a-Si₃N₄ slab terminated by NH₂ (4.3 nm⁻²) and NH (4.3 nm⁻²), reaction N-H* + CoCp2 → N-Co(C5H5)* + CpH (CoCp2 = bis(cyclopentadienyl)cobalt), 1.16 nm² slab cell, gas phase at 10 Pa | transition-state theory on HSE06-D3(BJ)//r2SCAN+rVV10 (remark: not checked against measurements; its edge-sharing tetrahedra may be unusually reactive; its electronic state is in doubt; one patch of a glass that a learned potential made; the slab has a lower form) | Arrhenius activation energy for desorption of the gaseous product at 250 °C 0.70 eV | log10(k_des/s⁻¹) of the gaseous product at 250 °C 12.6
germanium (Ge), B substitutional adjacent to a Sn substitutional (BGe–SnGe), at the measured lattice, charge -1, atom: Ge with 3 Ge at 2.44 to 2.45 Å and 1 Sn at 2.61 Å, 2.6 Å from the defect | r2SCAN ΔSCF (remark: such values missed their lab check; one k-point can split like atoms by about 0.3 eV) | Ge 2p core-level shift (CLS) referenced to the ideal bulk crystal -0.35 eV | Ge 2p BE shift due to initial-state effects, relative to the perfect lattice -0.32 eV | final-state term of the Ge 2p CLS (referenced to the defect-free bulk) -0.03 eV
reaction of Al(CH₃CH(CH₂)CH₃)3Cl* with Ir(CO)₃* to give Al(CH₃CH(CH₂)CH₃)2Cl* and Ir(CH₃CH(CH₂)CH₃)(CO)₃* on the Al/Ir-terminated (110) surface of IrAl | harmonic transition-state theory on r2SCAN+rVV10//rev-vdW-DF2 (remark: the same calculation in rev-vdW-DF2 missed its lab check on barriers; an adsorbate has partly split; the barrier may be far too high, as the path may not begin at the reactant's lowest pose; the path may not begin at the reactant's pose) | log10(k_rev/s⁻¹) at 300 °C, per site at unit coverages -14.9
N located at the Σ5 (001) twist grain boundary of bcc Mo, one impurity atom per 0.99 nm² | DFT (PBEsol) (remark: the same calculation in r2SCAN missed its lab check) | segregation energy from interstitial solution in bulk molybdenum to the energetically most favourable site (negative if bound) -2.60 eV
amorphous HfO₂ with 6.7 OH per 100 Å² of surface, tetrakis(dimethylamido)hafnium adsorbed on a full inhibitor layer of butylphosphonic acid (bound by BuPO3H2 + OH* → PC4H10O3* + H2O; 3.3 per nm²), less one molecule per cell,, slab cell with a surface area of 1.19 nm² | transition-state theory on HSE06-D3(BJ)//r2SCAN+rVV10 (remark: not checked against measurements; one patch of a glass that a learned potential made; with estimated vibrations) | Arrhenius activation energy for molecular desorption (250 °C) 1.09 eV | lg(k_des/s⁻¹), molecular desorption, T = 150 °C 6.1 | lg(k_des/s⁻¹), molecular desorption, T = 250 °C 8.6 | lg(k_des/s⁻¹), molecular desorption, T = 350 °C 10.3
isolated neutral Tc–Hg atom pair, head-on impact, CM-frame energies, lowest electronic state obtained | scalar-relativistic r2SCAN (remark: not checked against measurements; r2SCAN's free Tc atom has a configuration that isn't the lowest in CCSD(T)) | internuclear separation at closest approach for E = 1 eV 2.235 Å | internuclear separation at closest approach for E = 3 eV 2.063 Å | internuclear separation at closest approach for E = 10 eV 1.805 Å | internuclear separation at closest approach for E = 30 eV 1.536 Å | internuclear separation at closest approach for E = 100 eV 1.231 Å
3C-silicon carbide (space group F-43m), B-for-C substitution (BC), lowest-energy configuration for each charge state | HSE06 hybrid DFT (remark: the spin is unsure; not checked against measurements) | lowest principal value of the defect elastic dipole, q = +1, Fermi energy at the valence-band maximum (expansion positive) 3.8 eV | middle of the three eigenvalues of the elastic dipole P, charge state q = +1, Fermi level pinned at the VBM, P > 0 for expansion 3.8 eV | maximum principal elastic dipole, charge +1, E_F − E_VBM = 0 (positive for expansion) 12.8 eV
Zn-for-Ti substitution at the (011) twin interface in TiSi₂ with the C54 structure, substituting on the most compressed Ti site, one solute atom per 1.13 nm², with a the shortest axis and c the longest | r2SCAN meta-GGA (remark: not checked against measurements) | energy of the segregated solute minus that of the solute on a substitutional site in bulk TiSi₂ 0.12 eV
a-In-Ga-O (In:Ga = 1:2) containing an H_i defect, mean over O[1In+2Ga] environments | r2SCAN meta-GGA (remark: a learned potential made the glass; not checked against measurements) | energy relative to the average O site, charge +1 0.00 eV
migration of the H atom deeper into Pd at its (111) surface, θ_H = 1.7 atoms/nm², lowest surface minimum → lowest subsurface minimum ≤ 2.15 Å deep | r2SCAN+rVV10 on rescaled rev-vdW-DF2 geometries | overall classical barrier height (ZPE excluded) 0.42 eV
gas-phase reaction SiCl2I2 → SiCl2I + I | r2SCAN+rVV10//PBE0-D3(BJ) | reaction enthalpy Δ_rH at T = 298 K 274.8 kJ mol⁻¹
gas-phase reaction ZrCl2(OH)2 → ZrCl2(OH) + OH | r2SCAN-D4//PBE0-D3(BJ) (remark: not checked against measurements) | reaction enthalpy for bond cleavage at 298 K 514.3 kJ mol⁻¹